[rev-vdW-DF2] Co in place of one Ru atom in the top plane of the Ru(10-10) surface (remark: this method missed its lab check on pure metals; its moment differs between functionals, so its structure may too): ΔE_subst with ferromagnetic Co(s) as source and Ru(s) as sink = -0.11 eV
[rev-vdW-DF2] substitutional Pt on a top-layer Ti site of the Si/Ti-terminated C54 TiSi₂(131) surface, axes a < b < c (remark: this method missed its lab check on pure metals): substitution energy of Pt for Ti relative to bulk Pt and bulk Ti = -0.76 eV, solute segregation energy (zero at the corresponding site 4.6 Å deep, negative where this site is more stable) = -1.67 eV
[r2SCAN+rVV10 on rescaled rev-vdW-DF2 geometries] Mg in place of one Co atom 3.8 Å below the Co/Si-terminated CoSi2(110) surface (remark: the same calculation in rev-vdW-DF2 missed its lab check on pure metals): substitution energy ΔE_sub (Mg source: solid Mg, Co sink: bulk ferromagnetic Co) = 3.24 eV
[BEEF-vdW on rescaled rev-vdW-DF2 geometries] H_Mo in Mo(110) (site depth 4.4 Å), H sits at the side of the vacancy, whose formation is included (remark: the same calculation in rev-vdW-DF2 missed its lab check on pure metals): substitutional energy of H in place of Mo (H from ½ H₂ gas, Mo to bulk Mo) = 2.73 eV
[BEEF-vdW on rescaled rev-vdW-DF2 geometries] W in place of one Si atom 2.6 Å below the Si/Ti-terminated Ti5Si3(0001) surface (remark: the same calculation in rev-vdW-DF2 missed its lab check on pure metals): substitution energy of W for Si relative to bulk W and bulk Si = 2.89 eV
[rev-vdW-DF2] In in place of one Ni atom in the top plane of the ferromagnetic Ni(100) surface (remark: this method missed its lab check on pure metals): substitutional formation energy E_f (μ_In from gaseous InH₃ minus 3/2 H₂, μ_Ni from ferromagnetic solid Ni) = -3.54 eV, solute segregation energy (zero at the corresponding site 5.2 Å deep, negative where this site is more stable) = -1.70 eV
[RPBE on rescaled rev-vdW-DF2 geometries] single Ni-for-Si substitution 2.3 Å deep in the Mo/Si-terminated (110) slab of tetragonal MoSi₂ (remark: the same calculation in rev-vdW-DF2 missed its lab check on pure metals): ΔE_subst with ferromagnetic Ni(s) as source and Si(s) as sink = 1.47 eV, solute segregation energy (zero at the corresponding site 4.5 Å deep, negative where this site is more stable) = -0.21 eV
[rev-vdW-DF2] single Mo-for-Ta substitution 0.9 Å deep in the N-terminated ε-TaN(10-11) slab (remark: this method missed its lab check on pure metals): substitution energy of Mo for Ta relative to bulk Mo and bulk Ta = 1.20 eV, solute segregation energy (zero at the corresponding site 3.3 Å deep, negative where this site is more stable) = -0.03 eV
[BEEF-vdW on rescaled rev-vdW-DF2 geometries] TiSi(210) slab with one Br atom substituted at the Si site 5.0 Å below its Si/Ti-terminated surface, axes b < c < a (remark: the same calculation in rev-vdW-DF2 missed its lab check on pure metals): substitution energy of Br for Si (Br referenced to gas-phase HBr minus ½ H₂, Si to solid Si) = 3.40 eV